Computed values

Crystal; Symmetry; Case; Theory; Remark; Result
homogeneous gas reaction in which HfI4 and GeH4 swap ligands to yield HfHI3 and GeH3I; -; -; ωB97X-D3(BJ); -; "reacting Hf-I bond length in reactant 1 2.64 Å; Hf-I Mayer BO (reacting bond, reactant 1) 1.26; Hirshfeld partial charge on the Hf atom of the first reactant 0.39 e; R_Ge–H (reacting bond in reactant 2) 1.53 Å; Mayer bond order (MBO) of the reactive Ge–H bond in the second reactant 0.96; germanium partial charge in reactant 2 (Hirshfeld scheme) 0.24 e"
Re; P63/mmc; in shear on (10-10) along [-12-10], other stresses relaxed; RPBE; in r2SCAN the structure is unstable, or nearly so, even before it's strained; "true (Cauchy) shear stress when sheared by 19.2% 14.3 GPa; true (Cauchy) shear stress when sheared by 21% 13.9 GPa"
(101)-oriented α-cristobalite SiO2 with a single-silanol surface concentration of 4.9 × 10¹⁴ cm⁻²; -; "N atom (in C2H7Cl2HfN2; bonded to H, N and Hf) of the adsorbed product of the step O-HfCl3* + Me2NNH2 → O-HfCl2(NHNMe2)* + HCl (earlier: HfCl4 binds at O-H and loses Cl as HCl), coverage 0.61 per nm²"; PBEsol ΔSCF on r2SCAN+rVV10 geometries; "its lab check passed, but had no case like this; the product may have lower forms"; BE(N 1s) relative to E_vac of the surface prior to adsorption (single-line experimental calibration) 404.17 eV
nitrided 4H-SiC/SiO2 stack with (0001) and (000-1) interfaces; -; "C atom (bonded to 2 H at 1.08 to 1.10 Å and 2 Si at 1.96 to 1.99 Å; bonded to the added H; 0.7 Å into the amorphous SiO2 from the interface at the Si face (0001) of 4H-SiC) at interstitial H (charge +1; 1.1 Å into the amorphous SiO2 from the interface at the Si face (0001) of 4H-SiC) in a stack"; PBEsol ΔSCF on HSE06 geometries; "atoms' shifts narrowly missed their lab check; one small model of the interface; includes this model's interface dipole"; "ΔBE(C 1s) vs. the interior average of defect-free 4H-SiC 0.79 eV; initial-state term of the C 1s XPS chemical shift, measured from the mean peak position within the 4H-SiC of the defect-free model 0.51 eV; C 1s CLS, final-state part (ref. mean line inside defect-free 4H-SiC) 0.28 eV"
single Re adatom on clean GaN(10-10); -; -; transition-state theory on r2SCAN+rVV10; "this method missed its lab check on barriers; a lower site may have been missed; the adatom is metastable, as it's lower once it enters or rearranges the surface; assumes that the spin changes freely along the path"; "surface-diffusion hop rate per path, second-lowest-barrier direction, 25 °C 5.3e-19 s⁻¹; surface-diffusion hop rate per path, second-lowest-barrier direction, 100 °C 1.4e-12 s⁻¹; surface-diffusion hop rate per path, second-lowest-barrier direction, 250 °C 3e-05 s⁻¹; surface-diffusion hop rate per path, second-lowest-barrier direction, 400 °C 0.34 s⁻¹"
reaction RuOF4* + Zn* → RuOF3* + ZnF* on Ru(0001) precovered with 15.7 Zn per nm²; -; 1.02 nm² cell; harmonic transition-state theory on r2SCAN+rVV10//rev-vdW-DF2; "the same calculation in rev-vdW-DF2 missed its lab check on clean surfaces' barriers; an adsorbed state may be short-lived; the path may rise further; the barrier may be too low, as DFT didn't follow the whole path; a lower minimum lies just before the saddle; only an estimate, as no saddle converged; may be too fast, as any rise to the separated fragments isn't counted"; "log₁₀(k1/s⁻¹), forward step, per site with θ = 1 for each adsorbed reactant, T = 200 °C 13.0; log₁₀(k1/s⁻¹), forward step, per site with θ = 1 for each adsorbed reactant, T = 300 °C 13.1; log₁₀(k1/s⁻¹), forward step, per site with θ = 1 for each adsorbed reactant, T = 400 °C 13.1"
diffusion of Hf along the Σ11 (113)[1-10] symmetric tilt GB in fcc Rh; -; -; DFT-r2SCAN; this method missed its lab check; "energy barrier for migration along [1-10] of the pair formed by Hf on a Rh site and a Rh vacancy 1.45 eV; energy barrier for migration along [33-2] of the pair formed by Hf on a Rh site and a Rh vacancy 2.26 eV"
amorphous In-Zn oxide (In:Zn = 1:2); -; "O atom (bonded to 1 In and 3 Zn; 2.74 Å from the defect) at interstitial H (charge -1; as H on metal; nearest metals Zn at 1.6 Å, In at 1.8 Å, Zn at 2.4 Å, Zn at 2.9 Å and Zn at 3.1 Å)"; DFT-r2SCAN; "not checked against measurements; a learned potential made the glass; usually not the lowest form at this charge; without the cell's charged background, about 0.2 eV higher per unit of positive charge; with the core hole its sign may differ"; "initial-state O 1s core-level shift (CLS) from the mean O binding energy in the defect-free film -0.21 eV; initial-state contribution to the O 1s binding energy shift, referenced to the same atom with no defect present -0.14 eV"
otherwise H-terminated Si(110); -; band of the Si-H stretch of SiH bonded to three Si (2 modes per cell) at the reacting site after the step SnH4(g) → SnH3* + H* (at two bonded surface atoms (bare Si and bare Si)), 1.3 nm² cell; r2SCAN+rVV10; the product may have lower forms; "mean length of the bonds involved in the stretch 1.494 Å; Cartesian interatomic force constant along the bond 15.9 eV/Å²"
amorphous InGaZn4O7 with an amorphous HfO2 overlayer; -; "O vacancy (charge +2; 3.1 Å into the amorphous HfO2 from the interface; nearest its centre are O at 1.4 Å, Hf at 1.9 Å and O at 2.2 Å) in a stack"; PBEsol on HSE06 geometries; "atoms' shifts narrowly missed their lab check; one small model of the interface; includes a wider rearrangement of the stack"; "defect-induced initial-state Hf 4f CLS of a single atom at 2.5 Å from the centre of the defect -0.17 eV; defect-induced initial-state O 1s binding-energy shift averaged over 2 atoms 2.7 Å from the defect center 0.48 eV; defect-induced initial-state O 1s CLS of a single atom at 2.8 Å from the centre of the defect 0.40 eV; defect-induced initial-state O 1s CLS of a single atom at 3.1 Å from the centre of the defect 0.10 eV; defect-induced initial-state O 1s CLS of a single atom at 3.2 Å from the centre of the defect 0.60 eV; defect-induced initial-state O 1s CLS of a single atom at 3.3 Å from the centre of the defect 0.28 eV"
amorphous In-Ga oxide (In:Ga = 1:2); -; "In atom (bonded to 5 O; 2.63 Å from the defect) at interstitial H (charge -1; as a hydroxyl; nearest metals Ga at 2.4 Å, Ga at 2.4 Å, Ga at 2.5 Å, In at 2.6 Å and Ga at 3.1 Å)"; DFT-r2SCAN; "not checked against measurements; a learned potential made the glass; metals trap two of the electrons, and in HSE06 such forms are almost never as stable as charge +1; includes a lasting rearrangement of the glass; without the cell's charged background, about 0.2 eV higher per unit of positive charge; with the core hole its sign may differ"; "initial-state In 1s core-level shift (CLS) from the mean In binding energy in the defect-free film -0.19 eV; initial-state contribution to the In 1s binding energy shift, referenced to the same atom with no defect present 0.12 eV"
reaction Ni(CH2CHCH2)(Cp)* → Ni(cyclo[CCHCHCHCH])(CH2CHCH2)* + H* on Ni-terminated δ-Ni2Si(100) (axes b < a < c) precovered with 1.9 CH2CHCH2 per nm²; -; 1.05 nm² cell; rev-vdW-DF2; "this method missed its lab check on clean surfaces' barriers; the barrier may be too high, as the path starts above the reactants' lowest state; it binds differently on the clean surface"; transition-state destabilisation relative to the clean surface, both energies referenced to the gas (positive = less stable) 1.02 eV
α-Ga2O3 in space group R-3c with Zr on 1.56% of its Ga sites, N(Zr) = 6.5×10²⁰ cm⁻³; -; periodic array of neutral dopants, at the undoped r2SCAN lattice, no spin-orbit coupling; TASK on r2SCAN geometries; not checked against measurements; impurity potential seen by electrons 1.04 eV from EC at a crystal momentum transfer of 0.59 Å⁻¹ (rms matrix element × V_cell) 29 eV Å³
amorphous oxide with a metal composition of In:Ga:Zn = 4:2:3; -; "O atom (bonded to 3 In and 1 Zn; 2.67 Å from the defect) at an O vacancy with one H 3.4 Å away (charge -1; as H on metal; the missing O was bonded to 1 In, 1 Ga and 2 Zn; the metals nearest to the vacant site are In at 1.4 Å, In at 2.1 Å, In at 2.1 Å, Zn at 3.0 Å and Ga at 3.4 Å)"; DFT-r2SCAN; "not checked against measurements; a learned potential made the glass; metals trap two of the electrons, and in HSE06 such forms are almost never as stable as charge +1; without the cell's charged background, about 0.2 eV higher per unit of positive charge; with the core hole its sign may differ"; "initial-state O 1s core-level shift (CLS) from the mean O binding energy in the defect-free film -0.26 eV; initial-state contribution to the O 1s binding energy shift, referenced to the same atom with no defect present 0.09 eV"
tetragonal ordered Mg0.5Zn0.5Se; P-4m2, tetragonal; W incorporated on the Zn sublattice, an ordered alloy; r2SCAN+rVV10 with HSE06 band edges; -; "ZPL energy for electron capture by the +2 charge state 1.52 eV; reorganization energy for electron capture by the q = +2 defect 0.43 eV; average vibrational quantum for electron capture by a centre of charge +2 27 meV; lower limit of the Huang-Rhys parameter for electron capture at q = +2 15.9; classical CC-diagram barrier to nonradiative electron trapping by a defect of charge +2 0.69 eV; full width at half maximum of the emission band at 300 K for electron capture at charge +2 0.37 eV"
H interstitial in amorphous SnO2; -; mean over sites, Fermi level at the conduction band minimum, against ½H2; DD-PBE0; "a learned potential made the glass; not checked against measurements"; "E^f (q = +1) -1.16 eV; defect formation energy for q = -1, with only the hydride counted at q = -1 1.25 eV"
Si2N2O; Cmc21; Ge on Si's site, net spin 0 μB at charge 0 and 1 μB at charge -1; DD-r2SCAN; "one charge is never the lowest (negative U); from an extrapolated curve; such values missed their lab check"; "relaxation energy in charge state -1, from the equilibrium geometry of charge state 0 2.28 eV; Huang–Rhys factor in charge state -1, starting from the geometry of charge state 0 54"
bare InP(110); -; "band of the rock of CH3 bonded to Si (the highest in wavenumber of 4 such; one mode per cell) at the reacting site after the step SiMe3(NMe2) → SiMe3* + NMe2*, 1.5 nm² cell"; DFT-PBEsol; the product may have lower forms; harm. freq. 851 1/cm
bare MgO(100); -; "surface Mg atom (bonded to 5 O, and to B of the adsorbate; level with the adsorbate-free surface's top heavy atom; one of 2 alike) beside reacted B2H6 (rearranged), coverage 0.71 per nm²"; r2SCAN ΔSCF on r2SCAN+rVV10 geometries; "its lab check passed, but had no case like this; other products may be lower"; "Mg 2p3/2 binding energy shift relative to the substrate peak 0.77 eV; initial-state component of the Mg 2p3/2 binding energy shift with respect to the substrate line 0.58 eV; core-hole screening contribution to the Mg 2p3/2 BE shift relative to the substrate signal 0.19 eV"
SiO2 (amorphous) on MoS2 (monolayer); -; "O vacancy (charge 0; 2.7 Å into the amorphous SiO2 from the interface; nearest its centre are Si at 1.4 Å, Si at 1.4 Å and O at 2.3 Å) in a stack"; PBEsol on HSE06+D3(BJ) geometries; "atoms' shifts narrowly missed their lab check; one small model of the interface"; "change in O 1s binding energy on introducing the defect (initial-state model, single atom, higher in value of 2 kinds of site 4.0 Å from the defect centre) 0.00 eV; defect-induced initial-state Si 2p CLS of a single atom at 4.0 Å from the centre of the defect -0.07 eV; defect-induced initial-state Si 2p CLS of a single atom at 4.1 Å from the centre of the defect -0.07 eV"
diamond (carbon); -; Be–N complex (Be(C)–N(C)), charge +1, spin 1, about C3v symmetry, nucleus: C with 4 C at 1.54 Å, 3.8 Å from the atom with the most spin, mean of 6 alike; DD-PBE0 on HSE06 geometries; -; "carbon-13 contact hyperfine coupling 0.96 MHz; anisotropic ¹³C HFC A_aniso (A∥ = A_iso + 2A_aniso) 0.82 MHz; integrated spin magnetization in the atom's Voronoi volume 0.010 electrons"
amorphous oxide with a metal composition of In:Ga:Zn = 5:1:3; -; "O vacancy (charge +1; the missing O was bonded to 3 In and 1 Zn; nearest metals Zn at 1.9 Å, In at 2.1 Å, In at 2.2 Å, In at 2.8 Å and Zn at 3.0 Å)"; DFT-HSE06; "not checked against measurements; a learned potential made the glass; it may ionize in a larger cell"; Eq − ½(E_(q−1) + E_(q+1)) (> 0: charge state q never stable) 0.85 eV
amorphous oxide with a metal composition of In:Ga:Zn = 10:1:1; -; "O atom (bonded to 3 In and 1 Zn; 3.40 Å from the defect) at an O vacancy holding one H (charge +1; as H on metal; the missing O was bonded to 3 In and 1 Zn; nearest metals In at 2.2 Å, In at 2.3 Å, Zn at 2.7 Å, In at 2.7 Å and Zn at 3.6 Å)"; HSE06 on r2SCAN geometries; "such values missed their lab check; a learned potential made the glass"; nuclear quadrupole coupling constant C_Q of ¹⁷O 2.41 MHz
gas-phase dissociative electron attachment e⁻ + CoCp(CO)(CNMe) → CoCp(CNMe)⁻ + CO; -; CNMe: methyl isocyanide; ωB97M-V//ωB97X-D3(BJ); "not checked against measurements; the double hybrid and the other functionals disagree; spin-contaminated"; thermochemical onset at 0 K 0.60 eV